{"compound": "monoclinic Rb₂Pt(H₂O₂)(CN)₄", "space_group": "No. 15", "method": "HSE", "theoretical least direct gap [eV]": 2.59, "theoretical band gap with spin-orbit coupling [eV]": 2.43, "theoretical least direct gap with spin-orbit coupling [eV]": 2.43}
{"compound": "tetragonal Sm₃Cu₂CmO₈", "space_group": "No. 99", "method": "HSE", "remark": "4f levels left out", "theoretical least direct gap [eV]": 2.21}